crystal & symmetry & case & functional & remark & result \\
\hline
gaseous In(vinyl)2 & - & name: divinylindium & PBE0-D3(BJ)//ωB97X-D3(BJ) & not checked against measurements & vertical ionization energy 6.98 eV; adiabatic IE 5.91 eV; vertical electron affinity EA_v 0.94 eV; electron affinity (adiabatic) 1.48 eV; E(neutral) − E(anion) at the anion's equilibrium geometry 1.79 eV \\
gas-phase reaction Ti(OMe)3(OiPr) → Ti(OMe)2(OiPr) + OMe & - & - & PBE0-D3(BJ) & - & d(Ti-O) to the leaving ligand in the reactant 1.795 Å; total Wiberg-Mayer bond order to the leaving ligand 0.95; relaxed force constant of the cleaved bond, before cleavage 335 N/m; total Bader charge of the departing ligand in the reactant complex -0.59 e; non-ZPE-corrected dissociation energy to fragments in their unrelaxed geometries 444 kJ/mol \\
diffusion of the As interstitial or interstitialcy along the Σ13 (510)[001] symmetric tilt grain boundary in diamond-cubic Si & - & charge 0 & DD-PBE0 & not checked against measurements & migration energy along [001] 1.24 eV; migration energy along [1-50] 1.36 eV; migration barrier along the easiest direction, referenced to bulk 1.03 eV; migration barrier in the easiest direction minus the bulk's, plus the segregation energy -1.06 eV \\
clean C54-TiSi$_{2}$(001) slab & - & surface Ti atom (bonded to 8 Si, and to F of the adsorbate; 0.1 Å above the adsorbate-free surface's top heavy atom; one of 2 alike) beside reacted hexafluorobutadiene (split into C4F3 (on Si and Ti) and 3 × F (on Ti)), surface coverage 0.64 nm⁻² & r2SCAN ΔSCF on r2SCAN+rVV10 geometries & its lab check passed, but had no case like this; the thin slab distorts; the surface is metastable, as it has a lower form; its calibration, in a metal, may not carry over; other products may be lower & Ti 2p3/2 binding energy (referenced to the Fermi level, calibrated to one measured line) 454.46 eV \\
transition state of the gas-phase ligand exchange Ru(EtCp)2 + Al(CH3)3 → Ru(EtCp)(CH3) + Al(EtCp)(CH3)2 & - & step 2 of 2 on the singlet surface & ωB97X-D3(BJ) & - & Al–C separation for the bond created by the reaction 2.31 Å; Mayer bond order of the Al–C bond formed in the reaction 0.90 \\
3C-silicon carbide & - & point defect Bi$_\text{C}$, +1 charge state, 1 × 10²⁰ defects per cm³, excluding phonon scattering by free carriers & HSE06 (partly with r2SCAN force constants) + T-matrix and Boltzmann transport & the same calculation in r2SCAN missed its lab check on dopants that give free carriers; the defect's scattering is probably a little low & lattice thermal conductivity at room temperature with defect scattering from force-constant changes only 314 W/m-K \\
gaseous GaMeI2 & - & name: diiodo(methyl)gallium & ωB97M-V//ωB97X-D3(BJ) & not checked against measurements & adiabatic IE 8.99 eV; electron affinity (adiabatic) 1.46 eV \\
theta-Al2O3 & C2/m & vacancy of Al, charge 0, spin 3/2, on the Al site with 4 O at a mean 1.77 Å, about C2 symmetry, nucleus: Al with 6 O at 1.85 to 2.02 Å, 1.9 Å from the atom with the most spin, mean of 4 alike & DD-PBE0 on HSE06 geometries & the ground state is unsure; the isotropic part lacks core polarization & isotropic component of the aluminum-27 hyperfine interaction -8.12 MHz; ²⁷Al dipolar hyperfine coupling b (A$_{∥}$ = a$_{iso}$ + 2b) 0.40 MHz \\
cubic Cr1 Ga4 & Im-3m, cubic & structure optimized with r2SCAN & PBEsol + Boltzmann transport with a constant mean free path & not checked against measurements & orbital MR (B ⊥ I, Bλ = 100 T nm, three-axis average) 3.1 %; orbital MR (B ⊥ I, Bλ = 1000 T nm, three-axis average) 140 %; orbital contribution to the longitudinal magnetoresistance at Bλ = 100 T nm, averaged over x, y and z 0.97 %; orbital contribution to the longitudinal magnetoresistance at Bλ = 1000 T nm, averaged over x, y and z 12 % \\
Si-terminated fluorite CoSi2(111) / C11b MoSi2(110) junction & - & bottom-up, matched 4:3 in-plane cells, ≤ 2.2% lattice strain, aligned close-packed directions & r²SCAN & an idealized interface; a lower structure may exist & interlayer spacing (between the lower CoSi2 and the upper MoSi2) 1.91 Å; shortest Si-Si distance (between the lower CoSi2 and the upper MoSi2) 2.44 Å; min. interfacial d(Si-Mo) (bottom CoSi$_{2}$ to top MoSi$_{2}$) 2.59 Å; min. interfacial d(Co-Si) (bottom CoSi$_{2}$ to top MoSi$_{2}$) 2.30 Å; min. interfacial d(Co-Mo) (bottom CoSi$_{2}$ to top MoSi$_{2}$) 2.85 Å \\
Ni solute atom at the [001] symmetric tilt Σ5 (210) grain boundary in face-centred cubic Ag & - & Ag-site substitution, d = 3.2 Å from the GB plane, GB area per solute 0.75 nm² & r²SCAN & this method missed its lab check & solute binding energy relative to a substitutional site in bulk Ag, negative if bound -0.03 eV \\
pseudomorphic Fe on Cu(111) & - & - & GGA-PBEsol & the same calculation in r2SCAN+rVV10 missed its lab check on wetting & wetting energy per atom for monolayer 1 (relative to unstrained bulk metal, negative if wetting is favorable) 0.62 eV; per-atom energy of added monolayer 2 with the unstrained bulk metal as zero 0.09 eV; per-atom energy of added monolayer 3 with the unstrained bulk metal as zero 0.14 eV; surface energy change Δγ at 1 ML, with the film metal referenced to its bulk 1.80 J m⁻²; first-layer binding energy per atom with respect to isolated gas-phase atoms (positive if bound) 5.04 eV; energy cost per atom of placing the first monolayer in the second layer, with the substrate's top layer above it -0.25 eV \\
Mo (110), bare & - & reaction [C4H9S]* + HfCl4 → Cl* + [C4H9S]HfCl3 at a full inhibitor layer of butanethiol (bound by BuSH → C4H9S* + ½ H2; 5.9 per nm²), supercell area 1.54 nm², p$_{gas}$ = 10 Pa & transition-state theory on rev-vdW-DF2//r2SCAN+rVV10 & not checked against measurements; from a constrained structure, not a true saddle; the top may be a constrained point on the way into the layer; with estimated vibrations & Arrhenius activation energy of the surface reaction starting from the adsorbed state at 250 °C 3.32 eV; log10 of the rate constant from the adsorbed state in s⁻¹ at 250 °C -19.9; log10 of the reactive sticking coefficient at 250 °C -34.7 \\
free-standing (0001) film of 10 cation layers cut from layered hexagonal (P63/mmc) GaN & - & indices based on a 3.3 × 3.3 × 4.7 Å unit cell, bare surfaces & one-shot HSE06 on r2SCAN+rVV10 orbitals and geometries & this method missed its lab check; the k-mesh can miss a band edge & average bulk-referenced IP of the two surfaces 5.47 eV \\
monoclinic InGaZnO$_{4}$ (IGZO) & P2/m, monoclinic & point defect Se$_\text{O}$, no cation disorder, O site with first shell of 2 Ga + 2 Zn at mean distance 2.03 Å, net spin moment 0 μB in charge state +2 and 1 μB in charge state +1 & r²SCAN & one charge is never the lowest (negative U); one vibration describes it poorly; from an extrapolated curve; such barriers missed their lab check, and real ones can be far lower & classical hole-capture energy barrier from the crossing of the configuration-coordinate curves, initial charge +1 0.58 eV \\
the bcc W(110) / B20 CoSi(001) junction & - & listed from the bottom up, matched at 8:3 surface cells, strained by up to 1.9%, each crystal's close-packed rows turned from the last one's by 10° & r²SCAN & an idealized interface & d$_{int}$ between the lower W and the upper CoSi 2.38 Å; shortest W-Si distance between the lower W and the upper CoSi 2.41 Å; shortest W-Co distance between the lower W and the upper CoSi 2.38 Å \\